Relaxed structures from a DFT study of the reaction SiCl3CH3(g) → SiCl2CH3* + Cl* (dissociative adsorption; SiCl2CH3 goes to the C atom and Cl to the Si atom) at two bonded surface atoms (bare Si and bare C) on otherwise H-covered 4H-SiC(11-20)

They can include metastable forms, forms that only their symmetry keeps from distorting, and reference structures, such as a clean host or a free molecule. Many lattices were held, and may come from another functional. Learned potentials proposed many of the starting structures, and made any amorphous part.

A free molecule (1 C, 3 Cl, 3 H and 1 Si atoms), relaxed in r2SCAN+rVV10:
8
pbc="F F F"
Si 0.006 -0.005 0.79
C -0.009 0.006 -1.046
H -1.032 0.115 -1.414
H 0.592 0.837 -1.422
H 0.406 -0.93 -1.43
Cl 1.918 -0.077 1.493
Cl -0.88 1.678 1.521
Cl -1 -1.624 1.509

A slab (41 C, 3 Cl, 33 H and 41 Si atoms), relaxed in r2SCAN+rVV10 with the first 32 atoms held:
118
Lattice="10.6518 0 0 0 10.0684 0 0 0 25" pbc="T T F"
H 0.185 2.021 6
H 5.511 2.021 6
H 3.736 4.538 6
H 9.062 4.538 6
H 1.59 7.055 6
H 6.916 7.055 6
H 3.365 9.572 6
H 8.691 9.572 6
H 3.172 2.25 6.335
H 8.498 2.25 6.335
H 1.397 4.767 6.335
H 6.723 4.767 6.335
H 3.929 7.284 6.335
H 9.255 7.284 6.335
H 0.379 9.801 6.335
H 5.704 9.801 6.335
Si 2.663 0 7.217
Si 7.989 0 7.217
C 2.663 1.89 7.217
C 7.989 1.89 7.217
Si 0.888 2.517 7.217
Si 6.213 2.517 7.217
C 0.888 4.407 7.217
C 6.213 4.407 7.217
Si 4.438 5.034 7.217
Si 9.764 5.034 7.217
C 4.438 6.924 7.217
C 9.764 6.924 7.217
Si 0.888 7.551 7.217
Si 6.213 7.551 7.217
C 0.888 9.441 7.217
C 6.213 9.441 7.217
Si 5.318 0.005 8.739
Si 10.641 0.005 8.738
C 5.325 1.895 8.743
C 10.65 1.896 8.743
Si 3.556 2.517 8.739
Si 8.879 2.522 8.739
C 3.55 4.4 8.747
C 8.882 4.403 8.743
Si 1.78 5.039 8.74
Si 7.112 5.038 8.736
C 1.776 6.93 8.744
C 7.103 6.929 8.742
Si 3.545 7.557 8.735
Si 8.871 7.556 8.739
C 3.546 9.437 8.745
C 8.872 9.437 8.745
Si 2.654 0.004 10.276
Si 7.983 0.005 10.279
C 2.662 1.896 10.274
C 7.99 1.896 10.274
Si 0.888 2.521 10.279
Si 6.217 2.524 10.279
C 0.888 4.408 10.274
C 6.23 4.411 10.267
Si 4.46 5.037 10.258
Si 9.763 5.037 10.28
C 4.438 6.929 10.271
C 9.762 6.93 10.275
Si 0.88 7.556 10.275
Si 6.216 7.555 10.279
C 0.881 9.442 10.273
C 6.209 9.44 10.272
Si 5.32 0.006 11.808
Si 10.64 0.004 11.81
C 5.325 1.886 11.811
C 10.649 1.893 11.814
Si 3.562 2.504 11.809
Si 8.878 2.525 11.812
C 3.526 4.393 11.83
C 8.88 4.404 11.816
Si 1.764 5.044 11.813
C 1.775 6.929 11.814
C 7.105 6.93 11.814
Si 3.536 7.568 11.795
Si 8.871 7.558 11.811
C 3.547 9.441 11.814
C 8.872 9.44 11.817
Si 7.108 5.034 11.85
Si 4.645 5.106 13.097
Si 2.653 0.01 13.339
Si 7.976 0.026 13.339
C 2.644 1.884 13.316
C 7.966 1.893 13.314
Si 0.891 2.526 13.335
Si 6.224 2.576 13.332
C 0.856 4.389 13.311
C 6.213 4.395 13.317
Si 9.755 5.044 13.348
C 4.467 6.917 13.295
C 9.78 6.919 13.321
Si 0.878 7.56 13.338
Si 6.235 7.565 13.348
C 0.909 9.421 13.312
C 6.233 9.425 13.311
H 3.167 2.243 14.212
H 8.473 2.269 14.213
H 1.364 4.748 14.217
H 3.943 7.203 14.215
H 9.268 7.292 14.218
H 0.393 9.769 14.219
H 5.719 9.777 14.219
H 0.207 2.057 14.577
H 5.534 2.072 14.563
H 9.095 4.574 14.596
H 1.577 7.092 14.574
H 6.913 7.115 14.592
H 3.341 9.607 14.576
H 8.66 9.623 14.579
H 6.811 4.824 15.654
Cl 3.542 4.474 15.787
C 6.611 4.664 16.723
H 6.677 3.593 16.932
Cl 4.766 7.293 16.994
Si 4.933 5.266 17.116
H 7.352 5.193 17.328
Cl 4.303 4.691 18.963

A slab (41 C, 3 Cl, 33 H and 41 Si atoms), relaxed in r2SCAN+rVV10 with the first 32 atoms held:
118
Lattice="10.6518 0 0 0 10.0684 0 0 0 25" pbc="T T F"
H 0.185 2.021 6
H 5.511 2.021 6
H 3.736 4.538 6
H 9.062 4.538 6
H 1.59 7.055 6
H 6.916 7.055 6
H 3.365 9.572 6
H 8.691 9.572 6
H 3.172 2.25 6.335
H 8.498 2.25 6.335
H 1.397 4.767 6.335
H 6.723 4.767 6.335
H 3.929 7.284 6.335
H 9.255 7.284 6.335
H 0.379 9.801 6.335
H 5.704 9.801 6.335
Si 2.663 0 7.217
Si 7.989 0 7.217
C 2.663 1.89 7.217
C 7.989 1.89 7.217
Si 0.888 2.517 7.217
Si 6.213 2.517 7.217
C 0.888 4.407 7.217
C 6.213 4.407 7.217
Si 4.438 5.034 7.217
Si 9.764 5.034 7.217
C 4.438 6.924 7.217
C 9.764 6.924 7.217
Si 0.888 7.551 7.217
Si 6.213 7.551 7.217
C 0.888 9.441 7.217
C 6.213 9.441 7.217
Si 5.316 0.004 8.734
Si 10.642 0.004 8.735
C 5.322 1.898 8.736
C 10.649 1.896 8.739
Si 3.553 2.523 8.739
Si 8.88 2.521 8.731
C 8.878 4.401 8.744
Si 1.784 5.04 8.741
C 1.779 6.93 8.741
C 7.104 6.926 8.739
Si 3.546 7.556 8.736
Si 8.873 7.555 8.734
C 3.546 9.439 8.744
C 8.873 9.435 8.739
C 3.558 4.404 8.759
Si 7.108 5.038 8.763
Si 2.655 0.008 10.275
Si 7.98 0.003 10.265
C 2.66 1.904 10.274
C 7.983 1.895 10.253
Si 0.888 2.524 10.273
Si 6.212 2.521 10.266
C 0.892 4.411 10.279
C 6.211 4.406 10.337
Si 4.441 5.041 10.305
Si 9.759 5.04 10.274
C 4.438 6.93 10.268
C 9.769 6.929 10.263
Si 6.212 7.542 10.269
Si 0.891 7.554 10.275
C 0.884 9.441 10.266
C 6.209 9.433 10.264
Si 5.311 0.005 11.788
Si 10.642 0.005 11.797
C 5.307 1.893 11.772
C 10.642 1.891 11.797
Si 3.547 2.529 11.815
Si 8.878 2.52 11.779
C 8.856 4.4 11.809
Si 1.778 5.046 11.825
C 1.789 6.932 11.814
C 7.111 6.909 11.798
Si 3.556 7.566 11.802
Si 8.877 7.559 11.789
C 3.545 9.445 11.809
C 8.874 9.436 11.794
C 3.565 4.415 11.873
Si 7.102 5.021 11.92
Si 2.653 0.023 13.336
Si 7.986 0.014 13.312
C 2.634 1.893 13.315
C 7.968 1.878 13.261
Si 6.194 2.439 13.304
Si 0.876 2.527 13.323
C 0.817 4.384 13.286
Si 9.761 5.08 13.292
C 4.506 6.945 13.29
C 9.792 6.942 13.284
Si 0.885 7.576 13.329
Si 6.245 7.594 13.293
C 0.909 9.435 13.299
C 6.24 9.443 13.276
Si 4.453 5.09 13.399
C 6.171 4.311 13.62
H 8.486 2.256 14.145
H 3.131 2.263 14.222
H 1.293 4.741 14.202
H 4.017 7.325 14.197
H 9.275 7.289 14.189
H 0.394 9.777 14.209
H 5.73 9.753 14.198
H 5.517 1.794 14.445
H 9.029 4.715 14.51
H 7.009 7.17 14.473
H 0.185 2.051 14.557
H 1.556 7.116 14.574
H 3.34 9.621 14.571
H 8.66 9.63 14.562
Cl 3.348 4.861 15.145
Si 6.661 4.189 15.539
H 9.131 3.469 15.874
H 7.95 2.164 16.15
C 8.133 3.238 16.231
Cl 6.657 5.978 16.562
Cl 5.275 3.078 16.662
H 8.083 3.483 17.297

A slab (41 C, 3 Cl, 33 H and 41 Si atoms), relaxed in r2SCAN+rVV10 with the first 32 atoms held:
118
Lattice="10.6518 0 0 0 10.0684 0 0 0 25" pbc="T T F"
H 0.185 2.021 6
H 5.511 2.021 6
H 3.736 4.538 6
H 9.062 4.538 6
H 1.59 7.055 6
H 6.916 7.055 6
H 3.365 9.572 6
H 8.691 9.572 6
H 3.172 2.25 6.335
H 8.498 2.25 6.335
H 1.397 4.767 6.335
H 6.723 4.767 6.335
H 3.929 7.284 6.335
H 9.255 7.284 6.335
H 0.379 9.801 6.335
H 5.704 9.801 6.335
Si 2.663 0 7.217
Si 7.989 0 7.217
C 2.663 1.89 7.217
C 7.989 1.89 7.217
Si 0.888 2.517 7.217
Si 6.213 2.517 7.217
C 0.888 4.407 7.217
C 6.213 4.407 7.217
Si 4.438 5.034 7.217
Si 9.764 5.034 7.217
C 4.438 6.924 7.217
C 9.764 6.924 7.217
Si 0.888 7.551 7.217
Si 6.213 7.551 7.217
C 0.888 9.441 7.217
C 6.213 9.441 7.217
Si 5.318 0.005 8.739
Si 10.641 0.005 8.738
C 5.325 1.896 8.742
C 10.651 1.896 8.743
Si 3.556 2.517 8.739
Si 8.88 2.522 8.74
C 3.55 4.4 8.747
C 8.882 4.403 8.743
Si 1.779 5.039 8.74
Si 7.112 5.038 8.737
C 1.776 6.93 8.743
C 7.102 6.93 8.742
Si 3.545 7.557 8.736
Si 8.871 7.556 8.738
C 3.546 9.437 8.745
C 8.872 9.437 8.745
Si 2.655 0.004 10.276
Si 7.982 0.006 10.278
C 2.663 1.896 10.274
C 7.99 1.898 10.274
Si 0.889 2.521 10.279
Si 6.217 2.525 10.279
C 0.888 4.409 10.274
C 6.23 4.412 10.267
Si 4.46 5.037 10.259
Si 9.762 5.038 10.28
C 4.438 6.929 10.271
C 9.762 6.931 10.274
Si 0.88 7.556 10.275
Si 6.216 7.556 10.279
C 0.881 9.442 10.273
C 6.209 9.44 10.272
Si 5.321 0.007 11.807
Si 10.64 0.006 11.809
C 5.326 1.887 11.812
C 10.649 1.894 11.815
Si 3.564 2.505 11.809
Si 8.879 2.527 11.811
C 3.527 4.395 11.832
C 8.88 4.405 11.816
Si 1.765 5.045 11.813
C 1.775 6.93 11.814
C 7.104 6.932 11.816
Si 3.537 7.568 11.795
Si 8.87 7.559 11.81
C 3.547 9.44 11.813
C 8.872 9.442 11.817
Si 7.107 5.035 11.851
Si 4.643 5.105 13.104
Si 2.653 0.01 13.337
Si 7.976 0.028 13.338
C 2.644 1.883 13.315
C 7.967 1.895 13.315
Si 0.892 2.527 13.335
Si 6.226 2.579 13.332
C 0.855 4.39 13.31
C 6.215 4.398 13.319
Si 9.754 5.046 13.347
C 4.466 6.918 13.296
C 9.779 6.921 13.32
Si 0.876 7.561 13.336
Si 6.233 7.566 13.349
C 0.908 9.422 13.31
C 6.233 9.427 13.311
H 3.169 2.238 14.211
H 8.476 2.27 14.213
H 1.359 4.752 14.218
H 3.942 7.208 14.215
H 9.267 7.295 14.217
H 0.392 9.77 14.218
H 5.719 9.779 14.218
H 0.21 2.059 14.579
H 5.534 2.073 14.563
H 9.095 4.576 14.596
H 1.575 7.093 14.572
H 6.908 7.118 14.596
H 3.341 9.607 14.574
H 8.66 9.626 14.579
Cl 3.536 4.47 15.716
H 6.806 4.823 15.668
C 6.585 4.645 16.729
H 6.647 3.57 16.921
Cl 4.73 7.265 17.003
Si 4.898 5.239 17.093
H 7.311 5.164 17.36
Cl 4.211 4.619 18.905

A slab (41 C, 3 Cl, 33 H and 41 Si atoms), relaxed in r2SCAN+rVV10 with the first 32 atoms held:
118
Lattice="10.6518 0 0 0 10.0684 0 0 0 25" pbc="T T F"
H 0.185 2.021 6
H 5.511 2.021 6
H 3.736 4.538 6
H 9.062 4.538 6
H 1.59 7.055 6
H 6.916 7.055 6
H 3.365 9.572 6
H 8.691 9.572 6
H 3.172 2.25 6.335
H 8.498 2.25 6.335
H 1.397 4.767 6.335
H 6.723 4.767 6.335
H 3.929 7.284 6.335
H 9.255 7.284 6.335
H 0.379 9.801 6.335
H 5.704 9.801 6.335
Si 2.663 0 7.217
Si 7.989 0 7.217
C 2.663 1.89 7.217
C 7.989 1.89 7.217
Si 0.888 2.517 7.217
Si 6.213 2.517 7.217
C 0.888 4.407 7.217
C 6.213 4.407 7.217
Si 4.438 5.034 7.217
Si 9.764 5.034 7.217
C 4.438 6.924 7.217
C 9.764 6.924 7.217
Si 0.888 7.551 7.217
Si 6.213 7.551 7.217
C 0.888 9.441 7.217
C 6.213 9.441 7.217
Si 5.318 0.005 8.738
Si 10.641 0.005 8.738
C -0.001 1.896 8.743
C 5.325 1.895 8.741
Si 3.555 2.517 8.739
Si 8.88 2.522 8.739
C 3.55 4.4 8.747
C 8.882 4.403 8.744
Si 1.779 5.039 8.74
Si 7.112 5.038 8.737
C 1.776 6.93 8.744
C 7.102 6.93 8.743
Si 3.545 7.557 8.736
Si 8.871 7.557 8.739
C 3.546 9.437 8.745
C 8.872 9.438 8.745
Si 2.654 0.004 10.276
Si 7.983 0.006 10.278
C 2.662 1.896 10.274
C 7.99 1.898 10.274
Si 0.889 2.521 10.279
Si 6.216 2.524 10.277
C 0.889 4.409 10.275
C 6.23 4.412 10.268
Si 4.46 5.037 10.259
Si 9.763 5.038 10.28
C 4.437 6.929 10.273
C 9.761 6.931 10.275
Si 0.879 7.556 10.275
Si 6.216 7.555 10.281
C 0.881 9.442 10.273
C 6.209 9.44 10.272
Si 5.32 0.007 11.806
Si 10.64 0.006 11.809
C 5.324 1.886 11.806
C 10.649 1.894 11.814
Si 3.563 2.505 11.809
Si 8.879 2.526 11.811
C 3.527 4.394 11.831
C 8.881 4.405 11.817
Si 1.764 5.045 11.813
C 1.774 6.93 11.814
C 7.104 6.932 11.819
Si 3.535 7.569 11.796
Si 8.87 7.56 11.811
C 3.546 9.441 11.814
C 8.872 9.442 11.816
Si 7.109 5.035 11.853
Si 4.648 5.105 13.097
Si 2.654 0.013 13.339
Si 7.976 0.027 13.337
C 2.646 1.885 13.316
C 7.967 1.894 13.313
Si 0.893 2.527 13.335
Si 6.224 2.574 13.324
C 0.855 4.39 13.31
C 6.215 4.392 13.319
Si 9.755 5.046 13.349
C 4.464 6.917 13.298
C 9.778 6.921 13.32
Si 0.875 7.562 13.336
C 0.909 9.423 13.311
C 6.232 9.428 13.31
Si 6.231 7.568 13.351
H 3.164 2.25 14.214
H 8.471 2.27 14.214
H 1.361 4.746 14.218
H 3.942 7.197 14.221
H 9.267 7.295 14.217
H 0.392 9.772 14.218
H 5.719 9.785 14.216
H 5.528 2.071 14.548
H 0.209 2.058 14.577
H 9.095 4.577 14.597
H 1.574 7.093 14.572
H 6.896 7.124 14.606
H 3.342 9.608 14.576
H 8.659 9.625 14.578
H 6.741 4.493 15.744
Cl 3.473 4.591 15.818
C 6.527 4.732 16.794
H 6.534 5.821 16.899
Si 4.883 4.086 17.261
H 7.297 4.307 17.443
Cl 4.831 2.063 17.461
Cl 4.195 4.905 18.994

A slab (41 C, 3 Cl, 33 H and 41 Si atoms), relaxed in r2SCAN+rVV10 with the first 32 atoms held:
118
Lattice="10.6518 0 0 0 10.0684 0 0 0 25" pbc="T T F"
H 0.185 2.021 6
H 5.511 2.021 6
H 3.736 4.538 6
H 9.062 4.538 6
H 1.59 7.055 6
H 6.916 7.055 6
H 3.365 9.572 6
H 8.691 9.572 6
H 3.172 2.25 6.335
H 8.498 2.25 6.335
H 1.397 4.767 6.335
H 6.723 4.767 6.335
H 3.929 7.284 6.335
H 9.255 7.284 6.335
H 0.379 9.801 6.335
H 5.704 9.801 6.335
Si 2.663 0 7.217
Si 7.989 0 7.217
C 2.663 1.89 7.217
C 7.989 1.89 7.217
Si 0.888 2.517 7.217
Si 6.213 2.517 7.217
C 0.888 4.407 7.217
C 6.213 4.407 7.217
Si 4.438 5.034 7.217
Si 9.764 5.034 7.217
C 4.438 6.924 7.217
C 9.764 6.924 7.217
Si 0.888 7.551 7.217
Si 6.213 7.551 7.217
C 0.888 9.441 7.217
C 6.213 9.441 7.217
Si 5.318 0.005 8.738
Si 10.641 0.005 8.738
C 5.325 1.896 8.742
C 10.651 1.896 8.743
Si 3.556 2.517 8.739
Si 8.88 2.522 8.74
C 3.55 4.399 8.747
C 8.882 4.403 8.744
Si 1.779 5.039 8.74
Si 7.112 5.037 8.737
C 1.776 6.93 8.744
C 7.102 6.929 8.742
Si 3.545 7.557 8.736
Si 8.871 7.556 8.738
C 3.546 9.437 8.745
C 8.872 9.437 8.745
Si 2.654 0.004 10.275
Si 7.982 0.006 10.278
C 2.662 1.896 10.273
C 7.99 1.897 10.274
Si 0.888 2.521 10.279
Si 6.217 2.524 10.279
C 0.888 4.409 10.275
C 6.231 4.412 10.268
Si 4.46 5.036 10.259
Si 9.762 5.038 10.281
C 4.438 6.928 10.273
C 9.761 6.931 10.275
Si 0.879 7.556 10.276
Si 6.216 7.555 10.278
C 0.881 9.442 10.273
C 6.209 9.44 10.271
Si 5.32 0.009 11.805
Si 10.64 0.006 11.808
C 5.326 1.887 11.809
C 10.649 1.894 11.815
Si 3.564 2.504 11.808
Si 8.878 2.527 11.813
C 3.525 4.394 11.831
C 8.88 4.404 11.818
Si 1.764 5.044 11.813
C 1.774 6.929 11.815
C 7.104 6.93 11.815
Si 3.535 7.568 11.795
Si 8.871 7.559 11.811
C 3.547 9.44 11.813
C 8.872 9.442 11.817
Si 7.107 5.033 11.855
Si 4.648 5.104 13.096
Si 2.652 0.01 13.336
Si 7.976 0.029 13.337
C 2.644 1.882 13.313
C 7.966 1.895 13.316
Si 0.892 2.526 13.335
Si 6.223 2.577 13.335
C 0.857 4.39 13.312
C 6.213 4.396 13.322
C 4.465 6.917 13.301
C 9.778 6.919 13.32
Si 0.875 7.561 13.336
Si 6.234 7.569 13.342
C 0.907 9.422 13.31
C 6.232 9.428 13.309
Si 9.754 5.043 13.352
H 3.17 2.238 14.208
H 8.471 2.27 14.216
H 1.365 4.749 14.218
H 3.932 7.203 14.216
H 9.267 7.294 14.217
H 0.391 9.772 14.217
H 5.718 9.782 14.215
H 0.211 2.057 14.578
H 5.523 2.059 14.552
H 9.093 4.575 14.599
H 1.574 7.095 14.574
H 6.913 7.124 14.59
H 3.339 9.604 14.575
H 8.658 9.624 14.578
Cl 3.52 4.36 15.811
H 5.524 7.077 16.232
Cl 6.645 4.012 16.938
Si 4.89 4.965 17.247
C 5.061 6.788 17.179
H 4.081 7.265 17.267
H 5.699 7.133 17.997
Cl 4.111 4.354 19.026
